Calculated properties

LAK run on BaMn2As2 [I4/mmm] (remark: in its own antiferromagnetic order) finished: net magnetic moment μ = 0.00 μB per atom
MS2 run on terbium iron garnet (Fe5O12Tb3) (remark: 4f moments left out) finished: net magnetic moment μ = 0.25 μB per atom; vs experimental value: saturation moment per atom 0.91 μB (garnet, 0 K)
PBEsol run on Gd5Si3 [P63/mcm] finished: net magnetic moment μ = 4.67 μB per atom
rev-vdW-DF2 run on BiMn2O5 [Pbam] (remark: in its own antiferromagnetic order) finished: net magnetic moment μ = 0.00 μB per atom
BLYP run on orthorhombic FeTe2 finished: net magnetic moment μ = 0.00 μB per atom
HSEsol run on Ge3V5 [No. 140] (remark: in its own antiferromagnetic order) finished: net magnetic moment μ = 0.00 μB per atom
MS2 run on Bi2MnTe4 [R-3m] (remark: in its own antiferromagnetic order) finished: net magnetic moment μ = 0.00 μB per atom
vdW-DF2 run on GdVO4 [I41/amd] (remark: in its own antiferromagnetic order) finished: net magnetic moment μ = 0.00 μB per atom
vdW-DF2 run on filled skutterudite CeP12Ru4 finished: net magnetic moment μ = 0.00 μB per atom
MS2 run on L21 AlNbNi2 finished: net magnetic moment μ = 0.00 μB per atom
r2SCAN0 run on hexagonal Si3Ti5 finished: net magnetic moment μ = 0.11 μB per atom
PBE+U run on berthierite (FeS4Sb2) (remark: in its own antiferromagnetic order) finished: net magnetic moment μ = 0.00 μB per atom
PBE0 run on C40 NbSi2 [P6222] finished: net magnetic moment μ = 0.00 μB per atom
HSE06 run on Ni2ZrAl [Fm-3m] finished: net magnetic moment μ = 0.23 μB per atom
r2SCAN+rVV10 run on Heusler Mn2VAl [Fm-3m] finished: net magnetic moment μ = 1.04 μB per atom; vs experimental value: saturation moment per atom 0.485 μB (L21, 5 K)
rVV10 run on L12 YPd3 [Pm-3m] finished: net magnetic moment μ = 0.00 μB per atom